crystal & case & method & remark & result \\
\hline
baddeleyite-type (P21/c) HfO2 with 12.5% P substitution and 3.12% charge-compensating vacancies, both as a share of cation sites & fully relaxed Hf27P4O64 supercell, one special quasi-random structure & r²SCAN+rVV10 & - & mean static permittivity (at fixed strain) 16.9; lowest principal static permittivity (at fixed strain) 14.6; middle principal static permittivity (at fixed strain) 16.5; highest principal static permittivity (at fixed strain) 19.7 \\
ZrO2:Ca,Nb (3.12 and 6.25 cat%, respectively) in the monoclinic P21/c phase & fully relaxed Zr29Nb2CaO64 supercell, one special quasi-random structure & PBEsol & - & mean static permittivity (at fixed strain) 21.5; lowest principal static permittivity (at fixed strain) 17.3; middle principal static permittivity (at fixed strain) 22.6; highest principal static permittivity (at fixed strain) 24.7 \\
rutile-phase TiO2 containing 2 Y in place of Ti and 1 vacant O site per 8 formula units & most stable configuration found, (110)-oriented film, +2% in-plane biaxial strain, Imm2 symmetry, axes of the ideal rutile cell (a ≤ b), monodomain at 0 K and fixed strain & r²SCAN+rVV10 with PBEsol's Born charges and ε∞ & this method missed its lab check; for one orientation of the dopants; undoped rutile TiO2 comes out much too soft & mean static permittivity 55.5; static permittivity normal to the film 13.9; static permittivity along a 53.1; static permittivity along b 53.1; static permittivity along c 60.3 \\
polar Pca2₁ orthorhombic Hf0.5Zr0.5O2 & (001) growth plane, +1% biaxial strain, disorder represented by a single quasi-random Hf16Zr16O64 supercell & r²SCAN+rVV10 & not checked against measurements & mean static permittivity (at fixed strain) 23.9; static permittivity normal to the film (at fixed strain) 24.6; mean optical permittivity 4.90; static permittivity along the long axis a (at fixed strain) 20.7; static permittivity along b (at fixed strain) 26.5; static permittivity along the polar axis c (at fixed strain) 24.6 \\